Calculations on the aqueous cleavage of the Si-Si bond of Si(SiH3)(OH)2-SiH3 (a cluster model of silicon) by OH⁻ (2 further explicit waters, etchant at 1 mol/L, associative path) with r2SCAN-D4/SMD//B3LYP-D4 (remark: this method missed its lab check) yield a relative free energy of the product complex (PC) at 25 °C, with the sum of the isolated reactants set to zero of -130.6 kJ/mol. With r2SCAN molecular dynamics, we obtain for the molybdenum recoil atom in MoS2 (molybdenum disulphide) (2H phase, S coordination 6, 150 atoms, 0 K, r2SCAN+rVV10 a and c, Miller-Bravais recoil direction [1 -0.71 -0.29 -0.73], 24° from the nearest bond, impact parameter 1.0 Å relative to the S atom 2.2 Å ahead) a maximum kinetic energy of any atom other than the PKA at a recoil energy of 6.91 eV of 1.9 eV, a maximum kinetic energy of any atom other than the PKA at a recoil energy of 11.9 eV of 3.7 eV, a maximum kinetic energy of any atom other than the PKA at a recoil energy of 17.2 eV of 5.7 eV, a maximum kinetic energy of any atom other than the PKA at a recoil energy of 18.8 eV of 6.3 eV and a maximum kinetic energy of any atom other than the PKA at a recoil energy of 20.6 eV of 7.0 eV. With r²SCAN, we obtain for diffusion of F along the Rh(111)–α-Al2O3(0001) coincidence boundary, Al2O3 being Al-terminated (3:1 supercell match, relative rotation 30°, with the strain (-2.2% and -2.2%) applied to Al2O3) (remark: this method missed its lab check; an idealized interface; some host atoms leave their sites in the lowest form; the cell's two interfaces act on each other across the thin layer) a minimum activation energy over directions, referenced to bulk diffusion of -0.33 eV and a Qgb − Qv + E_seg (minimum over directions, E_seg < 0 for segregation) of -2.99 eV. With PBE0-D3(BJ)//ωB97X-D3(BJ) (ωB97X-V for some structures), we obtain for the gas-phase silylation reaction MoBr4 + SiHCl3 → Mo(SiCl3)Br3 + HBr (remark: not checked against measurements) a ΔH‡(298 K) relative to separated reactants on the triplet surface of 120.4 kJ/mol. With harmonic transition-state theory on optB88-vdW//rev-vdW-DF2, we obtain for Si3H8* scission to SiH3SiH2SiH2* + H* on Si-terminated IrSi (011) (axis convention b < a < c) precovered by 8.9 Cl nm⁻² (surface cell area 1.57 nm²) (remark: the same calculation in rev-vdW-DF2 missed its lab check on clean surfaces' barriers; the saddle has no imaginary mode on a rigid slab; DFT didn't follow the whole path) a base-10 logarithm of the forward reaction rate constant in s⁻¹ at 200 °C of 6.4, a base-10 logarithm of the forward reaction rate constant in s⁻¹ at 300 °C of 7.1, a base-10 logarithm of the forward reaction rate constant in s⁻¹ at 400 °C of 7.6 and a log₁₀(k_−1/s⁻¹), reverse step, per site with θ = 1 for each reacting adsorbate, T = 300 °C of 2.1. With ωB97X-D3(BJ), we obtain for the gas-phase abstraction MoH2(EtCp)2 + CH3 → MoH2(cyclo[C(CHCH3)CHCHCHCH])(EtCp) + CH4 an entropy of the doublet transition state relative to the separated reactants at 298 K and 1 bar of -139.2 J/(mol K) and a ΔZPVE from the separated reactants to the doublet TS of -3.4 kJ/mol. Calculations on the reaction Si* + 2 Zn(CH3)2(g) → [2 Zn in Si's place]* + Si(CH3)4(g) at a top Si atom (originally bonded to 4 O) on amorphous SiO2 with 1.4 free OH per nm² (1.45 nm² surface cell) with ωB97M-V//r2SCAN+rVV10 (remark: not checked against measurements; another Si also takes a fifth neighbour, which the equation doesn't show; one patch of a glass that a learned potential made; the site is in a strained three-membered ring; the surface is metastable, as it has a lower form) yield a reaction energy for the conversion step of -0.24 eV. With r2SCAN on HSE06 geometries, we obtain for the Hf_Al–v_Al complex in theta-aluminum oxide (charge +1, spin 3/2, on the Al site with 4 O at a mean 1.77 Å and the Al site with 4 O at a mean 1.77 Å, about Cs symmetry, nucleus: O with 2 Al at 1.80 to 1.89 Å, with the most spin, mean of 2 alike) (remark: the ground state is unsure; in a test radical the isotropic part was over 25% off the all-electron value) a Fermi contact hyperfine coupling a_iso of ¹⁷O of -33.2 MHz and an anisotropic ¹⁷O hyperfine coupling constant b (A∥ = a + 2b) of -40.1 MHz. With r2SCAN+rVV10, we obtain for antipolar orthorhombic (Pbca) ZrO2 with Pr on 18.8% of the cation sites and compensating vacancies on 4.69% of the O sites (stress-free, one quasi-random Zr26Pr6O61 cell) (remark: not checked against measurements) a shortest lattice parameter of the pseudocubic cell of 5.166 Å, an intermediate-length cell edge in the pseudocubic setting of 5.185 Å and a length of the longest pseudocubic cell edge of 5.279 Å. With HSE, we obtain for a near-interface H interstitial at Si3N4 on GaN(1-100) (2.2 Å into the GaN from interface 2, bonded to 1 N at charge +1, bonded to 3 Ga at charge -1, Fermi level at the VBM of GaN, against H2 molecules) (remark: one site in one model; its rebonding leaves an atom further out short of a bond; the defect moves or rebonds away from this site; the H stays a proton, with its electrons on the stack's own atoms; not checked against measurements) a defect formation energy in charge state 0 of 1.99 eV. With rev-vdW-DF2//r2SCAN+rVV10, we obtain for adsorbed O3 on clean GaSb(110) (molecularly adsorbed at 0.63 per nm²) (remark: the same calculation in r2SCAN+rVV10 missed its lab check; at best metastable, as a reacted form is lower in r2SCAN+rVV10; a bond of the surface opens) an adsorption energy (negative if bound) of -2.40 eV. Calculations on the reaction Si-O + H2S → Si-SH + H-O of one molecule with one Si-O bond in Si42C10O64 model of amorphous silicon oxycarbide containing 9 at.% carbon and no hydrogen (scission of a representative 1.66 Å bond, with 3 O and 1 C around the attacked silicon and 2 Si subtending 129° at the leaving oxygen) with r2SCAN on r2SCAN+rVV10 geometries (remark: not checked against measurements; the glass is a bond-switching model) yield a pre-reaction complex (PRC) formation energy from the free gas molecule and the empty glass host of -0.11 eV. Calculations on an N atom (bonded to 2 H and C, and to Hf of the surface) of intact adsorbed MeNH2 on OH-terminated amorphous HfO2 (6.7 OH nm⁻²) (adsorption density 0.84 nm⁻²) with r2SCAN on r2SCAN+rVV10 geometries (remark: one small patch, and a learned potential made the glass) yield an initial-state Bader charge of N (no core hole) of -1.18 e, a Bader charge of N with the core hole (hole charge included) of -1.25 e and a Bader electrons gained by the adsorbate upon core-hole creation (overestimates the charge transfer) of 0.16. Calculations on an ordered monolayer of the aminosilane C16H37NSi (O-H* + R-SiMe2(NMe2) → O-SiMe2R* + HNMe2, R = dodecyl) on Si(111), with one OH on each top Si atom (2-molecule cell, 2.23 molecules/nm²) with optB88-vdW on rev-vdW-DF2 geometries (remark: not checked against measurements) yield an average reaction energy per adsorbate (uncoated surface and gas as reference, negative = favourable) of -2.04 eV. With HSE, we obtain for Pd_Zr in monoclinic zirconium dioxide (charge +2, spin 1, about C1 symmetry, nucleus: Zr with 7 O at 2.03 to 2.33 Å, 2.33 Å from the atom with the most spin) (remark: hardly checked against measurements for such a metal; a lower, rearranged state exists; the isotropic part is numerically unsure by about 3 MHz; the isotropic part lacks core polarization) an a_iso(⁹¹Zr) of 8.71 MHz. With DD-PBE0 on HSE06 geometries, we obtain for Fe_Si in zinc-blende Si0.5Ge0.5 (an ordered alloy, charge -2, spin 2, about Td symmetry, nucleus: Ge with 4 Si at 2.40 Å, 8.21 Å from the atom with the most spin, mean of 24 alike) a Voronoi spin population of the atom of -0.003 electrons. Calculations on the aqueous cleavage of the Al-P bond of AlCl2(H2O)-PH2 (a cluster model of AlP) by HBr (3 further explicit waters, etchant at 1 mol/L, its parts already together, a path on which the metal first binds the new group) with ωB97M-V/C-PCM//B3LYP-D4 (remark: this method missed its lab check; the metal has fewer neighbors than in many solids, so may react far more easily than its film; the metal may hold too few waters; ωB97M-V's barriers on metals are below measured ones) yield a Δ‡G at 25 °C (greatest increase from the reactants or any preceding local minimum) of 46.0 kJ/mol and a log10(k_Eyring/s⁻¹) per bond at 25 °C with 1 mol/L pre-associated etchant of 4.7. With optB88-vdW//rev-vdW-DF2, we obtain for the reaction HI* + O* → OH* + I* on Al/Cu-terminated η2-CuAl(001) (axes b < c < a) (remark: the same calculation in rev-vdW-DF2 missed its lab check) an activation barrier with respect to the separately adsorbed reactants of 0.36 eV. Calculations on Sc/V co-substituted Hf0.5Zr0.5O2 (monoclinic, P21/c) with cation fractions of 9.38% and 9.38%, respectively (fully relaxed Hf13Zr13Sc3V3O64 supercell, one special quasi-random structure) with r2SCAN+rVV10 yield an effective coordination number of V of 4.5, a mean bond length of vanadium atoms of 1.822 Å, an effective coordination number of O of 3.1 and a mean bond length of oxygen atoms of 2.076 Å. With r2SCAN ΔSCF on HSE06 geometries, we obtain for an Al atom (bonded to 4 O at 1.78 to 1.86 Å and 1 Cl at 2.49 Å; bonded to the added Cl; at the interface) at an O vacancy with added 2 Cl (charge +2; 1.2 Å into the amorphous InGaZnO4 from the interface) in a stack of amorphous Al2O3 film on amorphous InGaZnO4 (remark: atoms' shifts narrowly missed their lab check; one small model of the interface; includes a wider rearrangement of the stack; the frozen core made Al's shifts 12% off in test molecules) an Al 2p BE shift (reference: mean peak position inside the amorphous Al2O3, defect absent) of 0.79 eV. With r²SCAN, we obtain for an O atom (bonded to 2 In and 1 Ga; 3.76 Å from the defect) at an O vacancy with one H 4.2 Å away (charge -1; as H on metal; the missing O was bonded to 2 In and 1 Zn; the metals nearest to the vacant site are In at 1.6 Å, In at 1.8 Å, Zn at 2.2 Å, Zn at 2.6 Å and In at 3.4 Å) in low-density amorphous InGaZnO4 (5.24 g/cm³) (remark: not checked against measurements; a learned potential made the glass; metals trap two of the electrons, and in HSE06 such forms are almost never as stable as charge +1; without the cell's charged background, about 0.2 eV higher per unit of positive charge; with the core hole its sign may differ) an initial-state oxygen 1s core-electron binding energy minus its mean value in the film without defects of 0.25 eV and a ΔEB(O 1s, initial state) with respect to the same site in the defect-free cell of -0.05 eV. Calculations on *BH2 → *BH + *H over Pt(111) with harmonic transition-state theory on r2SCAN+rVV10//rev-vdW-DF2 (remark: the same calculation in rev-vdW-DF2 missed its lab check on barriers; no saddle was found on the path) yield a base-10 logarithm of the forward reaction rate constant in s⁻¹ at 200 °C of 13.0, a base-10 logarithm of the forward reaction rate constant in s⁻¹ at 300 °C of 13.1, a base-10 logarithm of the forward reaction rate constant in s⁻¹ at 400 °C of 13.1 and a log₁₀(k_−1/s⁻¹), reverse step, per site with θ = 1 for each reacting adsorbate, T = 300 °C of 6.7. Calculations on Re_Zn in zincite (zinc oxide) (overall spin moment 2 μB when the defect charge is +3, 3 μB when it is +2) with DD-r2SCAN (remark: such values missed their lab check) yield a vertical electron photoionization energy of the defect in charge state +2 of 2.42 eV and a vertical emission energy for recombination of a valence band hole with the defect in charge state +2 of 0.93 eV. Calculations on the aqueous cleavage of the Ge-Ge bond of Ge(GeH3)(OH)2-GeH3 (a cluster model of germanium) by HF2⁻ (2 further explicit waters, etchant at 1 mol/L, direct path with no adduct) with ωB97M-V/C-PCM//B3LYP-D4 (remark: this method missed its lab check; ωB97M-V's barriers for Ge and SiGe are far above those from measured etch rates) yield a Δ‡G at 25 °C (greatest increase from the reactants or any preceding local minimum) of 115.3 kJ/mol and a log10 of the per-bond transition state theory rate in s⁻¹ at 25 °C in 1 M etchant of -7.4. With r2SCAN molecular dynamics, we obtain for the recoil ejection of S from the surface of initially adsorbate-free Cu(110) slab with S added at an areal density of 1.4 nm⁻² (outward normal impulse on an outermost sulfur atom bound to the surface via 5 copper neighbors, recoil energy 5.627 eV, one trajectory in a 0.72 nm² simulation cell at 0 K) a restoring force on S at 9.2 fs of 2.37 eV/Å, a restoring force on S at 19.82 fs of 3.07 eV/Å, a restoring force on S at 33.22 fs of 2.67 eV/Å, a restoring force on S at 48.09 fs of 1.32 eV/Å, a restoring force on S at 71.66 fs of 0.77 eV/Å and a restoring force on S at 101.38 fs of 0.32 eV/Å. With PW6B95-D3(BJ)//ωB97X-D3(BJ), we obtain for the vapor-phase conversion of WBr5 to W(CH3CH(CH3)O)Br4 by protonolysis with CH3CH(CH3)OH (byproduct HBr) (remark: the same calculation in ωB97M-V missed its lab check on activation energies; strong spin-orbit coupling is left out) a ΔH‡ (298 K, doublet path, vs. separated reactants) of -11.6 kJ/mol. With harmonic transition-state theory on RPBE//rev-vdW-DF2, we obtain for H2* dissociation to 2 H* on IrAl(110) (Al/Ir termination, 8.8 Cl/nm² precoverage) (surface cell area 1.02 nm²) (remark: the barrier may be too low, as DFT didn't follow the whole path) a base-10 logarithm of the forward reaction rate constant in s⁻¹ at 200 °C of -11.6, a base-10 logarithm of the forward reaction rate constant in s⁻¹ at 300 °C of -8.0, a base-10 logarithm of the forward reaction rate constant in s⁻¹ at 400 °C of -5.4 and a log10 of the probability of reaction per impinging gas molecule at 300 °C, provided the layer does not block it of -20.0. With ωB97M-V/C-PCM//B3LYP-D4, we obtain for the aqueous etch step in which OH⁻ breaks the Si-O bond of the Hf-silicate cluster SiF3-OHf(OH)3 (plus 3 explicit H2O, etchant conc. 1 M, proceeding associatively) (remark: this method missed its lab check; the metal has fewer neighbors than in many solids, so may react far more easily than its film; the metal may hold too few waters; forms with a further bridge, which can be much lower, were left out) a Δ‡G at 25 °C (greatest increase from the reactants or any preceding local minimum) of 45.9 kJ/mol and a log10 of the per-bond transition state theory rate in s⁻¹ at 25 °C in 1 M etchant of 4.7. Calculations on Pca2₁ HfO2 with 6.25% Lu on cation sites, compensated by vacancies on 1.56% of O sites ((111) layer under equibiaxial strain of +2%, one Hf30Lu2O63 special quasi-random cell, domain-wall-free switching with interchange of spacer and polar sublayers) with r2SCAN+rVV10 yield an anion switching displacement relative to the cations (mean) of 0.487 Å and a Z* of an anion averaged over its travel of -1.93 e. With DFT-LDA, we obtain for wurtzite-type GaN with beryllium substituted on 4.17% and silicon on 4.17% of the cation sites (fully relaxed Ga44Be2Si2N48 supercell, one special quasi-random structure) (remark: not checked against measurements) a lattice parameter a of 3.129 Å and a lattice constant c of 5.102 Å. Calculations on anatase-type TiO2 with 2 substitutional W and 1 vacancy, all on the Ti sublattice, per 16-formula-unit cell (minimum-energy configuration among those examined, no residual stress, sp. gr. C2, anatase parent-cell axes (a ≤ b), monodomain at constant strain and 0 K) with DFT-LDA (remark: the same calculation in r2SCAN+rVV10 missed its lab check) yield a dielectric constant along b between fields of ±1 MV/cm of 51.9, an induced dipole moment per unit volume along b at 1 MV/cm (dielectrically stiffer sense) of 4.50 μC/cm2, a charged energy density for a b-axis field of 1 MV/cm with the dielectrically stiffer polarity of 2.24 J/cm³, a change in polarization on applying 1 MV/cm along the softer of the ±b directions of 4.51 μC/cm2 and an ESD at 1 MV/cm along b (softer bias polarity) of 2.24 J/cm³. With RPBE, we obtain for diffusion of the interstitial C along the (103)[010] symmetric tilt grain boundary in C11b WSi2 (remark: not checked against measurements) an energy of the defect at the boundary minus that of the same defect in bulk WSi2 of -2.51 eV.